Computed values

When BiPt$_2$Ca$_5$ in I4/mcm is calculated with r²SCAN, the lightness in the CIE L*a*b* color space is 67, the a* is 4, the CIELAB yellow-blue coordinate b* is -6 and the colour coordinate C* (CIELAB) is 7.
We ran r²SCAN on Nb$_3$Ti$_3$Si$_2$ in R32 and found that its lightness in the CIE L*a*b* color space is 80, its a* is -1, its CIELAB yellow-blue coordinate b* is 6 and its colour coordinate C* (CIELAB) is 6.
When Hf3Ru3GeAs2 in P-62m is calculated with r²SCAN, the lightness in the CIE L*a*b* color space is 77, the a* is 2, the CIELAB yellow-blue coordinate b* is 2 and the colour coordinate C* (CIELAB) is 3.
When ZnPdTi in I4mm is calculated with r²SCAN, the lightness in the CIE L*a*b* color space is 75, the a* is 4, the CIELAB yellow-blue coordinate b* is 6 and the colour coordinate C* (CIELAB) is 7.